Relaxed structures from a DFT study of interstitial H in amorphous In-Ti oxide (In:Ti = 5:1)

They can include metastable forms and reference structures, such as a clean host or a free molecule. Learned potentials proposed many of the starting structures, and made any amorphous part.

A periodic cell (HIn50O95Ti10, charge +1), relaxed in HSE06:
156
Lattice="12.5482 0 0 0 12.5482 0 0 0 12.5482" pbc="T T T"
Ti 9.47 0.958 0.056
O 7.39 1.329 0.186
In 2.765 11.972 0.242
O 11.48 1.39 0.341
In 1.868 8.487 0.282
In 8.35 8.863 0.33
O 11.009 4.884 0.374
Ti 0.41 5.354 0.363
O 8.983 6.83 0.416
O 1.888 6.395 0.559
Ti 5.347 9.422 0.56
O 11.745 10.832 0.571
O 11.711 7.433 0.658
In 5.922 12.456 0.698
H 1.223 1.609 0.796
O 3.946 8.144 0.838
O 7.024 10.519 0.763
O 9.431 2.835 0.925
O 4.074 0.939 1.066
In 7.139 5.832 1.093
O 4.418 10.85 1.108
O 6.576 8.022 1.364
O 4.99 5.708 1.474
O 9.353 0.114 1.655
In 11.26 3.115 1.917
O 3.323 3.404 1.923
In 11.389 9.264 1.873
In 11.982 12.38 1.931
In 10.277 6.251 1.962
O 1.597 12.117 2.037
In 7.857 2.092 2.107
O 0.301 4.5 2.108
O 9.28 9.478 2.114
O 1.041 8.966 2.178
O 7.012 3.985 2.399
O 6.74 0.301 2.675
In 8.141 11.152 2.677
In 3.927 7.293 2.775
In 5.031 4.059 2.923
O 8.25 6.294 2.946
In 3.316 1.18 2.988
O 11.452 1.422 3.187
O 10.3 4.506 3.344
O 2.181 6.36 3.314
O 11.119 7.654 3.322
In 2.106 10.488 3.267
In 1.946 4.28 3.455
O 3.731 9.225 3.519
O 11.779 10.855 3.511
In 7.086 7.949 3.561
O 1.704 2.198 3.708
O 6.717 9.975 3.784
In 0.675 7.586 3.871
O 5.014 2.112 4.042
O 3.502 11.967 4.123
O 8.37 2.292 4.2
In 8.269 4.63 4.284
O 5.336 6.876 4.25
O 3.872 4.539 4.586
O 8.595 12.049 4.64
In 6.724 0.945 4.71
In 10.076 1.056 4.713
In 4.973 10.49 4.673
O 1.084 9.401 4.949
In 11.384 4.612 5.182
In 10.193 7.607 5.229
O 8.14 7.954 5.327
Ti 12.27 10.837 5.293
O 0.937 12.243 5.26
O 0.906 4.142 5.426
O 12.241 6.57 5.43
In 0.703 1.908 5.474
O 6.695 4.691 5.584
O 11.136 2.567 5.761
In 4.434 2.942 5.94
O 9.693 5.645 5.9
Ti 4.503 6.12 5.868
O 10.839 9.438 5.991
O 10.922 12.08 6.047
O 5.676 12.193 5.964
O 2.806 6.835 6.086
In 2.872 12.106 6.203
O 3.675 10.228 6.281
O 2.795 1.718 6.439
In 9.144 10.887 6.357
O 6.29 2.093 6.69
In 2.263 8.843 6.767
In 1.121 5.72 6.903
O 5.209 7.25 7.019
O 4.461 4.618 7.188
In 7.099 7.915 7.172
O 0.401 10.562 7.266
In 7.17 4.01 7.468
O 8.409 9.413 7.544
O 8.021 12.343 7.472
Ti 6.377 0.414 7.636
O 0.386 1.587 7.568
O 0.716 7.673 7.723
O 9.162 3.743 7.94
O 11.907 4.761 7.944
In 11.014 2.773 7.991
In 11.681 9.061 8.069
In 11.92 12.224 8.095
In 9.877 5.705 8.199
O 7.697 6.221 8.335
O 2.3 12.267 8.262
Ti 2.24 1.517 8.392
O 10.397 0.938 8.582
O 5.225 11.905 8.738
O 3.982 2.06 8.803
O 2.107 5.4 8.831
O 2.796 9.129 8.836
O 6.028 9.212 8.797
O 10.371 7.639 8.893
O 10.526 10.639 8.971
O 6.796 1.248 9.346
In 4.245 4.44 9.271
O 6.385 4.113 9.388
In 8.904 9.172 9.523
In 8.754 0.311 9.587
In 1.3 7.473 9.723
In 4.481 8.17 9.66
O 1.519 2.42 9.799
In 1.865 10.798 9.837
In 0.612 4.382 9.905
Ti 6.077 10.67 9.945
O 7.818 10.932 10.047
O 0.198 9.304 10.052
Ti 4.66 0.702 10.15
O 11.48 3.119 10.228
Ti 7.239 6.046 10.224
O 0.133 12.168 10.179
O 9.432 5.544 10.349
O 5.289 6.352 10.268
O 7.672 7.703 10.683
O 3.095 12.546 10.707
O 8.918 2.145 10.92
O 12.525 6.214 10.856
In 6.9 2.76 10.977
O 2.896 7.583 11.001
In 0.038 1.522 11.069
In 11.337 10.696 11.072
O 3.609 4.394 11.242
O 5.627 12.038 11.213
O 4.963 2.076 11.347
O 5.309 9.428 11.297
In 10.599 7.046 11.366
O 9.906 9.091 11.425
O 9.847 12.275 11.357
In 9.895 3.874 11.462
O 7.227 4.823 11.78
O 2.004 10.296 11.893
O 1.005 3.967 12.036
In 3.886 6.163 12.225
O 1.655 1.391 12.512
In 3.295 2.787 12.474

A periodic cell (HIn50O95Ti10, charge +1), relaxed in r2SCAN:
156
Lattice="12.5482 0 0 0 12.5482 0 0 0 12.5482" pbc="T T T"
O 1.605 1.316 0.003
Ti 9.471 0.964 0.055
O 7.331 1.363 0.207
In 2.632 12.061 0.237
O 11.398 1.408 0.348
In 1.854 8.489 0.26
In 8.345 8.889 0.314
O 11.015 4.91 0.352
Ti 0.419 5.378 0.362
O 9.006 6.853 0.412
Ti 5.327 9.416 0.51
O 1.915 6.392 0.56
O 11.764 7.467 0.639
O 11.776 10.902 0.58
O 3.951 8.138 0.817
O 6.998 10.54 0.787
In 5.896 12.493 0.815
O 9.406 2.892 0.906
O 4.367 10.861 0.982
O 4.072 0.954 1.086
In 7.165 5.833 1.115
O 6.58 8.026 1.352
O 5.008 5.722 1.512
O 9.31 0.187 1.707
In 11.278 3.131 1.889
O 3.283 3.438 1.921
In 11.405 9.32 1.873
In 12.099 12.479 1.914
In 10.304 6.263 1.96
In 7.888 2.103 2.133
O 0.279 4.575 2.131
O 9.281 9.486 2.118
O 1.64 12.117 2.136
O 1.056 8.977 2.173
O 7.025 3.998 2.429
O 6.744 0.307 2.733
In 8.174 11.178 2.699
In 3.977 7.278 2.775
In 5.02 4.013 2.894
In 3.241 1.166 2.966
O 8.275 6.31 2.95
O 11.479 1.464 3.212
O 10.294 4.506 3.337
O 2.212 6.375 3.31
O 11.125 7.685 3.31
In 2.157 10.461 3.278
In 1.952 4.298 3.452
In 7.128 7.986 3.528
O 3.813 9.233 3.462
O 11.771 10.899 3.498
O 1.671 2.222 3.705
In 0.68 7.579 3.843
O 6.783 10.003 3.829
O 4.993 2.109 4.05
O 3.554 11.961 4.124
O 8.368 2.325 4.239
In 8.261 4.649 4.309
O 5.365 6.971 4.336
O 3.896 4.58 4.588
In 6.719 0.973 4.744
In 10.076 1.066 4.719
In 5.011 10.474 4.682
O 8.59 12.071 4.685
O 1.096 9.397 4.929
In 11.391 4.606 5.165
In 10.215 7.603 5.233
O 8.152 7.92 5.316
Ti 12.286 10.855 5.272
O 0.975 12.247 5.259
O 0.919 4.143 5.435
O 12.243 6.571 5.419
In 0.674 1.897 5.454
O 6.673 4.758 5.617
O 11.124 2.576 5.781
In 4.427 2.962 5.936
O 9.695 5.635 5.918
Ti 4.52 6.135 5.881
O 10.854 9.444 5.989
O 5.634 12.208 5.991
O 2.812 6.847 6.07
O 10.947 12.091 6.057
In 2.942 12.117 6.191
O 3.703 10.203 6.281
O 2.776 1.741 6.415
In 9.167 10.885 6.389
O 6.299 2.106 6.711
In 2.23 8.865 6.755
In 1.138 5.715 6.897
In 7.096 7.857 7.126
O 4.467 4.61 7.211
O 5.158 7.212 7.19
O 0.435 10.545 7.273
In 7.15 4.029 7.494
O 8.435 9.358 7.529
O 7.999 12.326 7.507
Ti 6.349 0.404 7.639
O 0.367 1.595 7.568
O 0.705 7.656 7.716
In 11.004 2.764 8.016
O 9.148 3.73 7.97
O 11.919 4.758 7.962
In 11.682 9.057 8.063
In 11.924 12.216 8.106
In 9.887 5.696 8.201
O 2.293 12.273 8.232
Ti 2.196 1.526 8.339
O 7.701 6.203 8.347
O 10.362 0.917 8.551
O 4.008 2.058 8.742
O 6.082 9.151 8.724
O 5.204 11.851 8.711
O 2.132 5.414 8.834
O 2.804 9.127 8.812
O 10.395 7.622 8.937
O 10.511 10.646 8.947
In 4.233 4.452 9.295
O 6.697 1.188 9.44
O 6.382 4.091 9.431
In 4.477 8.081 9.526
In 8.918 9.159 9.522
In 8.74 0.304 9.604
In 1.304 7.471 9.719
O 1.576 2.453 9.778
Ti 6.081 10.582 9.818
In 1.884 10.801 9.825
In 0.609 4.381 9.896
O 0.196 9.303 10.045
O 7.801 10.918 10.039
Ti 4.646 0.826 10.058
O 11.492 3.085 10.24
Ti 7.265 6.038 10.249
O 0.146 12.185 10.17
O 5.304 6.335 10.297
O 9.418 5.537 10.354
O 7.675 7.725 10.708
O 3.187 12.456 10.65
O 8.892 2.118 10.914
O 12.537 6.205 10.859
O 2.917 7.58 10.978
In 6.86 2.76 11.055
In 11.363 10.715 11.079
In 0.124 1.545 11.159
O 5.272 9.425 11.211
O 3.608 4.379 11.268
O 5.589 11.967 11.282
O 4.886 2.068 11.354
In 10.613 7.054 11.363
O 9.926 9.117 11.431
O 9.805 12.231 11.379
In 9.889 3.856 11.461
H 4.794 11.456 11.509
O 7.235 4.817 11.811
O 1.969 10.314 11.895
O 1.006 3.947 12.041
In 3.918 6.162 12.222
In 3.073 2.769 12.473

A periodic cell (HIn50O95Ti10, charge +1), relaxed in HSE06:
156
Lattice="12.5482 0 0 0 12.5482 0 0 0 12.5482" pbc="T T T"
Ti 9.474 0.964 0.057
O 7.333 1.373 0.203
In 2.656 12.07 0.239
O 11.411 1.39 0.338
O 11.013 4.904 0.349
In 1.885 8.516 0.292
In 8.363 8.891 0.349
Ti 0.405 5.374 0.36
O 8.979 6.849 0.422
Ti 5.349 9.422 0.531
O 1.874 6.422 0.577
O 11.755 10.882 0.584
O 11.706 7.451 0.671
O 3.959 8.147 0.834
O 7.006 10.532 0.791
In 5.912 12.5 0.806
O 9.422 2.873 0.906
O 4.396 10.863 0.975
O 4.083 0.944 1.11
In 7.139 5.84 1.106
O 6.585 8.035 1.359
O 4.992 5.727 1.502
O 9.291 0.168 1.671
In 11.275 3.119 1.89
O 3.296 3.443 1.912
In 11.405 9.309 1.887
In 12.097 12.458 1.906
In 10.284 6.265 1.965
In 7.885 2.108 2.117
O 0.287 4.538 2.105
O 9.293 9.507 2.123
O 1.638 12.106 2.122
O 1.048 8.973 2.187
O 7.01 3.991 2.416
O 6.752 0.312 2.724
In 8.157 11.171 2.708
In 3.949 7.295 2.784
In 5.017 4.025 2.9
O 8.252 6.303 2.947
In 3.254 1.167 2.983
O 11.46 1.444 3.182
O 10.3 4.515 3.333
O 2.196 6.377 3.325
O 11.122 7.675 3.324
In 2.132 10.468 3.295
In 1.95 4.295 3.442
O 3.785 9.246 3.486
O 11.786 10.887 3.51
In 7.095 7.964 3.556
O 1.695 2.226 3.726
O 6.744 9.986 3.815
In 0.673 7.589 3.864
O 4.995 2.11 4.057
O 8.38 2.311 4.213
O 3.523 11.972 4.152
In 8.265 4.643 4.291
O 5.348 6.912 4.279
O 3.89 4.557 4.585
In 6.726 0.986 4.727
In 10.085 1.06 4.707
In 4.992 10.497 4.692
O 8.603 12.065 4.668
O 1.092 9.404 4.949
In 11.388 4.615 5.163
In 10.214 7.607 5.236
O 8.161 7.931 5.315
Ti 12.262 10.851 5.285
O 0.929 12.259 5.256
O 0.906 4.16 5.43
O 12.244 6.578 5.431
In 0.682 1.919 5.465
O 6.704 4.701 5.61
O 11.133 2.577 5.761
In 4.426 2.954 5.941
O 9.708 5.641 5.911
Ti 4.505 6.123 5.868
O 10.842 9.447 5.993
O 5.708 12.19 5.972
O 2.813 6.848 6.095
O 10.928 12.086 6.055
In 2.844 12.099 6.199
O 3.677 10.229 6.287
O 2.776 1.731 6.426
In 9.153 10.897 6.38
O 6.29 2.095 6.712
In 2.255 8.852 6.774
In 1.127 5.728 6.905
O 5.226 7.218 7.045
In 7.133 7.858 7.141
O 4.438 4.614 7.203
O 0.408 10.565 7.261
In 7.179 4.008 7.487
O 8.4 9.403 7.538
O 8.014 12.353 7.505
Ti 6.361 0.393 7.617
O 0.365 1.589 7.561
O 0.719 7.673 7.73
In 11.019 2.758 8.005
O 9.172 3.731 7.961
O 11.924 4.752 7.97
In 11.694 9.065 8.066
In 11.919 12.22 8.116
In 9.896 5.692 8.203
Ti 2.204 1.522 8.341
O 7.717 6.19 8.332
O 2.259 12.276 8.25
O 10.369 0.923 8.561
O 4.011 1.974 8.739
O 6.042 9.141 8.745
O 5.251 11.844 8.708
O 2.115 5.437 8.847
O 2.8 9.132 8.842
O 10.385 7.63 8.881
O 10.53 10.632 8.969
In 4.254 4.556 9.292
O 6.708 1.189 9.433
O 6.381 4.093 9.405
In 8.939 9.154 9.512
In 8.736 0.329 9.605
In 4.458 8.144 9.646
In 1.291 7.481 9.739
O 1.574 2.457 9.752
Ti 6.111 10.58 9.812
In 0.61 4.387 9.896
In 1.877 10.808 9.852
O 7.816 10.91 10.012
Ti 4.67 0.805 10.053
O 0.201 9.314 10.052
O 11.514 3.077 10.244
Ti 7.258 6.038 10.227
O 5.293 6.348 10.225
O 0.137 12.183 10.183
O 9.43 5.533 10.359
O 7.676 7.699 10.661
O 3.233 12.411 10.653
O 8.883 2.14 10.92
O 12.517 6.217 10.862
In 6.854 2.773 11.038
O 2.898 7.572 11.013
In 11.345 10.717 11.084
In 0.141 1.54 11.155
O 5.304 9.436 11.241
O 4.899 2.047 11.347
O 3.644 4.38 11.266
O 5.623 11.954 11.275
In 9.918 3.845 11.445
In 10.591 7.038 11.393
O 9.911 9.097 11.43
O 9.794 12.248 11.37
H 4.829 11.451 11.505
O 7.196 4.844 11.792
O 1.974 10.324 11.918
O 1.025 3.989 12.027
In 3.857 6.139 12.266
O 1.651 1.327 12.507
In 3.117 2.764 12.469

A periodic cell (HIn50O95Ti10, charge +1), relaxed in r2SCAN:
156
Lattice="12.5482 0 0 0 12.5482 0 0 0 12.5482" pbc="T T T"
Ti 9.483 0.953 0.056
In 3.274 2.742 0.061
O 7.377 1.307 0.168
In 1.908 8.539 0.198
In 2.741 12.08 0.203
In 8.314 8.879 0.323
O 11.438 1.408 0.361
O 10.986 4.906 0.383
Ti 0.39 5.387 0.385
O 8.966 6.849 0.405
O 1.888 6.409 0.538
O 11.848 10.888 0.549
Ti 5.297 9.415 0.573
O 11.703 7.453 0.653
In 5.914 12.431 0.716
O 3.94 8.101 0.815
O 6.995 10.53 0.773
O 9.405 2.866 0.906
O 4.13 0.953 1.107
In 7.137 5.826 1.115
O 4.346 10.833 1.132
O 6.557 8.013 1.402
O 4.979 5.663 1.477
O 9.339 0.153 1.688
In 11.406 9.32 1.847
In 11.275 3.125 1.897
In 12.121 12.461 1.917
O 3.324 3.405 2.02
In 10.277 6.275 1.96
In 7.868 2.074 2.111
O 0.306 4.537 2.132
O 1.078 8.97 2.105
O 9.289 9.491 2.095
O 1.679 12.124 2.084
O 7.027 3.98 2.418
O 6.737 0.294 2.694
In 8.177 11.173 2.688
In 3.962 7.227 2.752
In 3.269 1.155 2.996
In 5.057 4.032 3.001
O 8.278 6.289 2.955
O 11.482 1.456 3.191
In 2.202 10.436 3.199
O 10.316 4.498 3.35
O 2.198 6.34 3.314
O 11.125 7.696 3.307
In 1.943 4.265 3.503
O 3.817 9.168 3.469
O 11.786 10.89 3.47
In 7.117 7.945 3.562
O 1.721 2.19 3.818
In 0.679 7.577 3.814
O 6.817 9.976 3.829
O 5.004 2.094 4.089
O 3.582 11.912 4.079
O 8.396 2.306 4.218
In 8.291 4.613 4.301
O 5.357 6.891 4.304
O 3.871 4.548 4.649
In 6.736 0.952 4.727
In 10.114 1.063 4.715
In 5.034 10.423 4.654
O 8.597 12.077 4.667
O 1.11 9.399 4.886
In 11.408 4.578 5.183
In 10.203 7.588 5.219
Ti 12.304 10.86 5.259
O 0.977 12.247 5.264
O 12.251 6.549 5.389
O 8.132 7.897 5.356
O 0.939 4.126 5.496
In 0.769 1.892 5.613
O 6.681 4.694 5.576
O 11.194 2.538 5.826
O 9.705 5.619 5.907
Ti 4.51 6.135 5.892
In 4.418 2.923 5.996
O 10.814 9.436 5.966
O 10.957 12.087 6.041
O 5.653 12.173 5.97
O 2.806 6.847 6.068
In 2.993 12.059 6.124
O 3.743 10.139 6.253
In 9.166 10.886 6.36
O 2.85 1.62 6.508
O 6.305 2.075 6.711
In 2.217 8.863 6.73
In 1.132 5.74 6.896
O 4.499 4.625 7.214
O 5.154 7.234 7.177
In 7.066 7.924 7.177
O 0.366 10.513 7.241
In 7.147 4.008 7.471
O 8.008 12.297 7.511
Ti 6.354 0.365 7.624
O 8.408 9.407 7.553
O 0.656 7.681 7.687
O 0.477 1.6 7.752
In 10.994 2.766 8.039
O 9.143 3.74 7.955
O 11.876 4.786 7.958
In 11.616 9.06 8.055
O 2.25 12.1 8.074
In 11.941 12.232 8.098
In 9.845 5.722 8.182
O 7.677 6.219 8.34
O 10.346 0.91 8.495
Ti 2.361 1.34 8.5
O 5.187 11.897 8.72
O 4.018 2.169 8.752
O 2.085 5.472 8.844
O 2.784 9.089 8.792
O 6.039 9.232 8.803
O 10.332 7.65 8.948
O 10.49 10.67 8.97
In 4.271 4.489 9.286
O 6.727 1.225 9.404
O 6.414 4.115 9.421
In 8.748 0.295 9.588
In 4.486 8.106 9.565
In 8.847 9.228 9.552
In 1.305 7.516 9.682
In 1.862 10.815 9.743
O 1.626 2.651 9.806
In 0.466 4.519 9.865
O 0.2 9.349 10.048
Ti 5.982 10.665 9.979
Ti 4.746 0.823 10.118
O 7.727 10.975 10.137
O 2.975 0.332 10.24
O 11.491 3.078 10.226
Ti 7.272 6.025 10.242
O 0.154 12.247 10.168
O 9.407 5.531 10.347
O 5.257 6.306 10.314
H 2.344 3.005 10.363
O 7.652 7.713 10.699
O 8.933 2.123 10.893
O 12.493 6.307 10.85
In 6.925 2.77 11.028
O 2.9 7.594 10.979
In 11.359 10.741 11.064
In 0.151 1.598 11.21
O 3.474 4.318 11.223
O 5.285 9.374 11.297
O 5.317 12 11.265
O 4.966 2.138 11.386
In 10.564 7.091 11.352
O 9.891 9.145 11.436
O 9.828 12.245 11.362
In 9.891 3.864 11.478
O 7.242 4.811 11.81
O 2.155 10.383 11.78
O 0.889 3.979 11.999
In 3.866 6.125 12.196
O 1.739 1.353 12.481

A periodic cell (HIn50O95Ti10, charge +1), relaxed in HSE06:
156
Lattice="12.5482 0 0 0 12.5482 0 0 0 12.5482" pbc="T T T"
Ti 9.484 0.95 0.064
In 3.319 2.714 0.06
O 7.388 1.307 0.166
In 1.933 8.554 0.222
In 2.74 12.072 0.242
O 11.448 1.393 0.357
O 10.978 4.903 0.392
Ti 0.375 5.388 0.39
O 8.944 6.854 0.411
In 8.333 8.886 0.356
O 1.861 6.424 0.549
Ti 5.317 9.418 0.589
O 11.832 10.87 0.554
O 11.664 7.439 0.675
In 5.928 12.431 0.695
O 3.947 8.111 0.822
O 7.004 10.525 0.773
O 9.418 2.845 0.911
O 4.136 0.93 1.126
In 7.112 5.836 1.103
O 4.374 10.83 1.127
O 4.961 5.663 1.447
O 6.563 8.021 1.404
O 9.33 0.13 1.658
In 11.27 3.116 1.903
In 11.409 9.309 1.86
In 12.11 12.44 1.918
O 3.339 3.394 2.013
In 10.255 6.277 1.965
In 7.862 2.079 2.097
O 0.313 4.503 2.114
O 1.077 8.965 2.115
O 9.305 9.514 2.098
O 1.665 12.105 2.091
O 7.01 3.975 2.406
O 6.747 0.3 2.681
In 3.929 7.241 2.745
In 8.161 11.166 2.697
O 8.257 6.282 2.947
In 3.295 1.165 3.018
In 5.052 4.054 3.001
O 11.464 1.439 3.17
In 2.177 10.434 3.23
O 2.182 6.339 3.326
O 11.125 7.684 3.316
O 10.319 4.505 3.353
In 1.94 4.258 3.494
O 3.794 9.175 3.495
O 11.8 10.876 3.485
In 7.077 7.92 3.584
O 1.75 2.193 3.847
In 0.673 7.583 3.837
O 6.773 9.956 3.806
O 5.016 2.098 4.095
O 3.554 11.924 4.107
O 8.406 2.294 4.194
O 5.341 6.803 4.219
In 8.293 4.609 4.281
O 3.863 4.518 4.643
In 6.747 0.963 4.707
In 10.122 1.059 4.709
In 5.017 10.449 4.664
O 8.609 12.07 4.651
O 1.105 9.403 4.91
In 11.399 4.586 5.19
In 10.205 7.594 5.219
O 8.145 7.916 5.342
Ti 12.279 10.858 5.276
O 0.928 12.261 5.268
O 12.25 6.554 5.401
O 0.923 4.141 5.491
In 0.779 1.917 5.633
O 6.714 4.653 5.573
O 11.2 2.539 5.818
O 9.713 5.632 5.905
Ti 4.499 6.111 5.868
In 4.421 2.913 6
O 10.802 9.439 5.973
O 10.937 12.085 6.039
O 5.737 12.155 5.951
O 2.809 6.836 6.09
In 2.889 12.043 6.131
O 3.715 10.169 6.253
In 9.155 10.896 6.355
O 2.863 1.605 6.528
O 6.302 2.068 6.712
In 2.256 8.837 6.745
In 1.119 5.75 6.904
O 5.229 7.258 6.985
O 4.483 4.634 7.203
In 7.11 7.917 7.181
O 0.338 10.539 7.235
In 7.172 3.994 7.465
O 8.034 12.329 7.511
Ti 6.377 0.359 7.596
O 8.368 9.452 7.563
O 0.672 7.701 7.693
O 0.486 1.599 7.753
O 9.161 3.743 7.949
In 11.003 2.763 8.035
O 11.872 4.781 7.966
In 11.629 9.069 8.057
O 2.227 12.107 8.098
In 11.946 12.242 8.11
In 9.849 5.72 8.187
O 7.684 6.208 8.327
O 10.363 0.915 8.516
Ti 2.382 1.343 8.522
O 5.229 11.913 8.71
O 4.023 2.176 8.76
O 2.786 9.086 8.82
O 5.985 9.226 8.818
O 2.056 5.485 8.85
O 10.321 7.66 8.896
O 10.506 10.657 8.991
In 4.282 4.497 9.28
O 6.742 1.234 9.397
O 6.415 4.119 9.4
In 8.867 9.227 9.543
In 8.748 0.317 9.592
In 1.292 7.522 9.692
In 4.468 8.153 9.689
O 1.63 2.653 9.806
In 1.853 10.817 9.758
In 0.459 4.526 9.87
Ti 6.002 10.67 9.962
Ti 4.777 0.826 10.106
O 0.206 9.36 10.052
O 7.732 10.967 10.104
O 3.014 0.348 10.211
O 11.51 3.07 10.232
Ti 7.258 6.026 10.225
O 0.153 12.245 10.183
O 5.239 6.31 10.282
H 2.339 3.012 10.364
O 9.417 5.529 10.355
O 7.65 7.691 10.648
O 12.469 6.32 10.844
O 8.932 2.146 10.901
In 6.934 2.788 11.014
O 2.873 7.584 11.01
In 11.345 10.745 11.069
In 0.162 1.59 11.217
O 3.489 4.296 11.22
O 5.342 12.003 11.242
O 5.313 9.396 11.323
O 4.997 2.123 11.387
In 10.545 7.08 11.375
O 9.878 9.128 11.434
O 9.818 12.259 11.357
In 9.922 3.858 11.468
O 7.213 4.834 11.794
O 2.168 10.392 11.791
O 0.879 4.018 11.989
In 3.818 6.093 12.21
O 1.775 1.35 12.451

A periodic cell (HIn50O95Ti10, charge -1), relaxed in r2SCAN:
156
Lattice="12.5482 0 0 0 12.5482 0 0 0 12.5482" pbc="T T T"
Ti 9.464 0.991 0.035
O 1.586 1.26 0.023
O 7.317 1.387 0.177
In 1.647 8.409 0.236
In 8.316 8.924 0.229
In 2.681 12.003 0.193
O 10.994 5.072 0.338
Ti 0.417 5.312 0.342
O 11.393 1.413 0.381
O 9.052 6.93 0.43
O 12.004 7.704 0.477
O 1.907 6.28 0.648
Ti 5.25 9.399 0.565
O 11.829 10.951 0.572
In 5.872 12.458 0.694
O 6.976 10.543 0.752
O 9.419 2.932 0.93
O 3.849 8.158 0.871
O 4.066 0.943 1.046
In 7.099 5.871 1.069
O 4.346 10.844 1.139
O 6.562 8.03 1.355
O 4.983 5.665 1.476
O 9.264 0.239 1.698
In 11.4 9.362 1.845
In 11.256 3.089 1.927
O 3.248 3.421 1.878
In 12.185 12.488 1.923
In 10.217 6.216 2.011
O 9.29 9.543 2.026
In 7.843 2.1 2.097
O 0.241 4.504 2.103
O 1.705 12.078 2.136
O 1.079 8.975 2.227
O 6.995 3.994 2.428
In 8.123 11.179 2.635
O 6.693 0.303 2.673
In 3.88 7.24 2.756
In 3.24 1.116 2.937
In 4.981 4.015 2.871
O 8.239 6.297 2.935
O 11.502 1.441 3.238
O 11.101 7.672 3.239
In 2.248 10.41 3.262
In 1.912 4.255 3.422
O 10.267 4.479 3.36
O 2.13 6.343 3.353
In 7.052 7.952 3.544
O 11.784 10.885 3.481
O 3.833 9.128 3.646
O 1.686 2.181 3.724
O 6.747 9.988 3.781
In 0.647 7.616 3.874
O 4.969 2.087 4.016
O 5.404 6.661 4.044
O 8.339 2.331 4.217
O 3.557 11.935 4.163
In 8.195 4.637 4.298
O 3.826 4.497 4.562
O 8.568 12.07 4.62
In 6.7 0.964 4.692
In 10.048 1.06 4.695
In 5.044 10.48 4.762
O 1.144 9.403 4.98
In 11.314 4.601 5.23
In 10.168 7.621 5.199
O 0.929 12.278 5.219
O 8.133 7.996 5.314
Ti 12.3 10.837 5.266
O 0.845 4.129 5.389
O 12.171 6.583 5.406
In 0.64 1.904 5.473
O 6.625 4.847 5.626
O 11.053 2.565 5.8
Ti 4.676 6.028 5.76
In 4.361 2.894 5.913
O 9.6 5.651 5.875
O 10.846 9.456 5.935
O 10.929 12.114 6.027
O 5.706 12.2 5.974
O 2.878 6.704 6.07
In 2.818 12.072 6.196
In 9.163 10.932 6.337
O 2.729 1.707 6.431
O 3.734 10.242 6.36
O 5.248 7.481 6.582
O 6.266 2.139 6.664
In 2.479 8.697 6.749
In 1.121 5.701 6.829
O 4.602 4.571 7.166
In 7.085 7.992 7.2
O 0.394 10.624 7.238
O 8.35 9.531 7.536
O 8.039 12.416 7.467
Ti 6.376 0.454 7.627
O 0.348 1.629 7.585
In 6.983 4.094 7.553
O 0.776 7.662 7.647
O 11.788 4.761 7.866
In 10.884 2.794 8.032
O 9.011 3.785 7.981
In 11.743 9.076 8
In 11.91 12.259 8.103
In 9.785 5.745 8.169
O 2.265 12.248 8.232
Ti 2.2 1.509 8.402
O 7.577 6.305 8.419
O 10.34 0.936 8.58
O 3.958 2.103 8.746
O 2 5.273 8.739
O 10.356 7.688 8.719
O 5.239 11.889 8.697
O 6.002 9.108 8.831
H 4.302 6.398 8.913
O 2.837 9.067 8.86
O 10.549 10.666 8.931
In 4.086 4.401 9.226
O 6.742 1.314 9.347
O 6.277 4.254 9.534
In 8.98 9.237 9.489
In 8.705 0.32 9.616
In 1.353 7.453 9.655
O 1.512 2.441 9.812
In 4.518 7.98 9.77
In 1.895 10.761 9.809
In 0.496 4.357 9.854
Ti 6.028 10.638 9.916
O 0.206 9.28 9.992
O 7.784 10.939 10.027
Ti 4.667 0.721 10.137
O 0.144 12.203 10.168
O 11.393 3.118 10.266
O 9.482 5.656 10.335
Ti 7.322 6.135 10.383
O 3.104 12.5 10.613
O 7.846 7.866 10.711
O 0.018 6.204 10.817
O 8.892 2.137 10.925
In 6.837 2.782 11.021
O 5.68 6.531 11.127
O 2.831 7.517 11.069
In 11.407 10.736 11.071
In 0.09 1.562 11.186
O 3.52 4.387 11.216
O 5.638 12.047 11.19
O 4.872 2.092 11.336
O 5.214 9.452 11.289
In 10.683 7.113 11.399
O 10.005 9.164 11.416
O 9.811 12.245 11.384
In 9.76 3.958 11.518
O 7.554 4.713 11.872
O 1.963 10.266 11.883
O 0.932 3.869 12.024
In 3.873 6.108 12.284
In 3.052 2.731 12.426
